DFT results

Al(C2H5)2Cp adsorbed on Al-terminated Al3Ti(110)
functional: detailed balance with unit sticking on optB88-vdW//rev-vdW-DF2
remark: the same calculation in rev-vdW-DF2 missed its lab check on binding energies
log10 k_des (s⁻¹) at 200 °C: 7.3
log10 k_des (s⁻¹) at 300 °C: 9.2
log10 k_des (s⁻¹) at 400 °C: 10.5

InAs(110) clean surface, reaction HfCl4 → HfCl3* + Cl* (dissociative adsorption), slab model with a 1.57 nm² lateral cell
functional: r2SCAN+rVV10
Hf-As bond length of the newly formed bond in the product: 2.57 angstrom
Cl-In bond length of the newly formed bond in the product: 2.39 angstrom

silanol-terminated SiO2 (α-cristobalite, (101) face) with 4.9 single ≡Si–OH sites per nm², C atom (in a molecule with no bond to the surface; bonded to H, N and C; one of 2 alike) of intact adsorbed pyrrole, adsorbed at an areal density of 0.61/nm²
functional: r2SCAN+rVV10
r(C-H): 1.08 angstrom
r(C-N): 1.37 angstrom
d(C–C): 1.38 angstrom
vertical distance above the highest heavy atom of the adsorbate-free surface: 2.3 angstrom

bare C54-TiSi2(001), Ru atom (bonded to 4 O, and to Si of the surface) of intact adsorbed RuO4, coverage 0.64 per nm²
functional: r2SCAN ΔSCF on r2SCAN+rVV10 geometries
remark: not checked against measurements; the thin slab distorts; the surface is metastable, as it has a lower form; partly dissociated, with a bond stretched by over 18%; at best metastable, as a reacted form is lower; a bond of the surface opens; less sure for a transition metal in a compound
EB(Ru 3d5/2) + Φ(adsorbate-free surface) − EB(Ru 3d5/2 of Ru bonded to 4 O in gas-phase RuO4): -12.09 eV
initial-state Ru 3d5/2 binding energy shift (vs. Ru bound to 4 O in gaseous RuO4, work function of the adsorbate-free surface added): -7.85 eV
relaxation contribution to the Ru 3d5/2 chemical shift relative to Ru bonded to 4 O in the free RuO4 molecule, after addition of the adsorbate-free substrate's work function: -4.24 eV

gaseous RuCl3
functional: PBE0-D3(BJ)
energy of the sextet relative to the quartet: 29.3 kJ/mol
energy of the doublet relative to the quartet: 43.3 kJ/mol

epsilon1-Cu3Ge, a < b setting
functional: DFT (PBEsol)
remark: not checked against measurements
ρ₀λ product along a (constant mean free path approximation): 8.48 ×10⁻¹⁶ Ω m²
(ρ₀λ)_b, constant mean free path: 9.07 ×10⁻¹⁶ Ω m²
resistivity–mean free path product for transport along c, constant-λ approximation: 11.4 ×10⁻¹⁶ Ω m²
product of bulk resistivity and electron mean free path, averaged over current directions, with constant mean free path: 9.49 ×10⁻¹⁶ Ω m²

bare Cu(111) surface, surface Cu atom (bonded to 9 Cu, and to Si of the adsorbate; level with the adsorbate-free surface's top heavy atom; Cu-Cu 2.50 to 2.59 Å, Cu-adsorbate Si 2.57 Å) beside reacted SiH3(NiPr2) (split into C6H16NSi (on Cu) and H (on Cu)), adsorbed at an areal density of 1.14/nm²
functional: PBEsol ΔSCF on r2SCAN+rVV10 geometries
remark: its lab check passed, but had no case like this; other products may be lower
copper 2p3/2 electron binding energy below the Fermi level after calibration against a single experimental peak: 932.75 eV
binding energy offset of the copper 2p3/2 photoemission peak from the substrate's own peak: -0.06 eV

SiF3CH3 adsorbate on the silicon-terminated (112) face of tetragonal-phase MoSi2
functional: detailed balance with unit sticking on optB88-vdW//rev-vdW-DF2
remark: the same calculation in rev-vdW-DF2 missed its lab check on binding energies
log10 k_des (s⁻¹) at 200 °C: 12.0
log10 k_des (s⁻¹) at 300 °C: 12.5
log10 k_des (s⁻¹) at 400 °C: 12.8

amorphous fluorinated silicon oxide (SiOF) with 7 at.% fluorine (simulation cell Si36F8O68), reaction Si-O + H2 → Si-H + H-O of one molecule with one Si-O bond, one typical bond, r = 1.62 Å, θ(Si–O–Si) = 142°, nearest neighbors of attacked Si: 4 O, of leaving O: 2 Si
functional: rev-vdW-DF2 on r2SCAN+rVV10 geometries
remark: not checked against measurements; the glass is a bond-switching model
reactant complex energy with respect to the isolated molecule and the empty glass: -0.15 eV

SiHCl3 over Mo(110) half covered by a (2×1) O adlayer in threefold hollows, molecular adsorption, coverage 0.89 nm⁻²
functional: r2SCAN+rVV10
remark: not checked against measurements; at best metastable, as a reacted form is lower in r2SCAN+rVV10
E_slab+ads − E_slab − E_ads,free: -0.56 eV

surface reaction Al(CH3CH(CH2)CH3)2F(ads) → Al(CH3CH(CH2)CH3)F(ads) + CH3CH(CH2)CH3(ads) on NiAl(110) with mixed Al/Ni termination
functional: rev-vdW-DF2
remark: this method missed its lab check
ETS − EIS, with the adsorbed reactant as initial state: 0.34 eV
energy of the activated complex relative to the reactant in the gas phase: -1.39 eV

gas-phase dissociative electron attachment e⁻ + Sn(nBu)Cl3 → Sn(nBu)Cl2 + Cl⁻
functional: r2SCAN-D4//ωB97X-D3(BJ)
remark: not checked against measurements
thermochemical onset at 0 K: 0.14 eV

the gas-phase reaction VBr3 → VBr2 + Br
functional: a collision-limit estimate on r2SCAN-D4//PBE0-D3(BJ)
remark: not checked against measurements; the program warned about an electronic state
upper-limit estimate of log10(k∞ / s⁻¹) at T = 200 °C: -17.7
upper-limit estimate of log10(k∞ / s⁻¹) at T = 300 °C: -11.8
upper-limit estimate of log10(k∞ / s⁻¹) at T = 400 °C: -7.7

5-layer stack of WSe2 in AbA BcB CbC BcB AbA stacking, stacking listed bottom to top, anions in uppercase
functional: DFT (LDA)
remark: not checked against measurements
vacuum-aligned VBM (upper-side vacuum): -5.007 eV
CBM energy referenced to the top-surface vacuum level: -4.056 eV

Hf–N bond cleavage in Hf(OH)3-NH2 (a cluster model of an oxidized hafnium nitride surface) by OH⁻ in aqueous solution, 3 extra explicit H2O, [etchant] = 1 M, hydrolysis pathway
functional: B3LYP-D4/C-PCM
remark: this method missed its lab check; the metal has fewer neighbors than in many solids, so may react far more easily than its film; the metal may hold too few waters; ωB97M-V's barriers on metals are below measured ones
Gibbs free energy increase at 25 °C between the two points that define the ωB97M-V barrier: 42.5 kJ/mol

TS3 for Si–N cleavage in Si(NH2)2(OH)-N(SiH3)2 (Si3N4 cluster model) by HF in water, 3 further explicit waters, etchant at 1 mol/L, associative path; at this point: Si-O forms and H transfer
functional: B3LYP-D4/C-PCM
Si-N bond distance (bond to the leaving group): 1.748 angstrom
imaginary frequency (absolute value): 59 cm^-1
length of the forming Si–O bond: 2.817 angstrom
forming bond–leaving group bond angle: 173 degrees

3-layer stack of BN in Ab Ba Ab stacking, stacking listed bottom to top, anions in uppercase
functional: rev-vdW-DF2 with spin-orbit coupling
remark: not checked against measurements
E_VBM relative to the top-surface vacuum level, at k = Γ + 0.93(K − Γ): -6.025 eV
VBM weight on layer 1 from the bottom: 28 %
VBM weight on layer 2 from the bottom: 44 %
VBM weight on layer 3 from the bottom: 28 %
M-valley conduction band edge Ec relative to the vacuum level on the upper side: -1.718 eV
layer-projected weight of the conduction band minimum (CBM) on layer 1 from the bottom: 23 %

amorphous InGaZnO4 (a-InGaZnO4), O atom (bonded to 2 In and 1 Ga; 3.91 Å from the defect) at interstitial H (charge -1; as H on metal; nearest metals In at 1.9 Å, In at 2.0 Å, Zn at 3.3 Å, Zn at 3.3 Å and Ga at 3.3 Å)
functional: DFT (r2SCAN)
remark: such values missed their lab check; a learned potential made the glass; usually not the lowest form at this charge
¹⁷O quadrupolar coupling constant C_Q: -5.01 MHz
EFG tensor asymmetry: 0.80

an extra Ru atom in amorphous MgSiO3, mean over cells' lowest sites
functional: HSE06 on r2SCAN geometries
remark: not checked against measurements; a learned potential made the glass
(+4/+3) transition level above the valence band: 0.51 eV
(+3/+2) triple donor level above the valence band: 1.99 eV
(+2/+1) double donor level above the valence band: 2.55 eV
(+1/−1) transition level above the valence band: 3.76 eV

gas-phase dissociative electron attachment e⁻ + SiCpCl → SiCp + Cl⁻
functional: ωB97M-V//ωB97X-D3(BJ)
remark: not checked against measurements
thermochemical onset at 0 K: 1.03 eV

free pair of neutral manganese and tellurium atoms, lowest-energy spin-unrestricted solution found
functional: scalar-relativistic Hartree-Fock
remark: unlike r2SCAN's
net number of unpaired electrons at 0.35 Å: 3
net number of unpaired electrons at 0.8 Å: 3
net number of unpaired electrons at 1 Å: 1
net number of unpaired electrons at 1.2 Å: 5

zincite (ZnO), Se(O), q = +1, S = 1/2, approximately C1 symmetry
functional: r2SCAN on HSE06 geometries
N↑ − N↓ summed over all O atoms: 0.51 electrons
N↑ − N↓ summed over all Se atoms: 0.34 electrons
N↑ − N↓ summed over all Zn atoms: 0.15 electrons

gas-phase electron-impact dissociative ionization e + GaH2I → GaH2⁺ + I + 2e
functional: CCSD(T)//ωB97X-D3(BJ)
remark: not checked against measurements
thermochemical onset at 0 K: 10.25 eV

gas-phase reaction Cu(dmap) + H2O → Cu(OH) + Hdmap, dmap: 1-dimethylamino-2-propoxo
functional: r2SCAN-D4//PBE0-D3(BJ)
remark: not checked against measurements; the saddle lies below the separated products; the reactants first form a complex; the barrier from the reactants' complex may be much higher
single-step enthalpy barrier at 298 K from separated reactants: -87.1 kJ/mol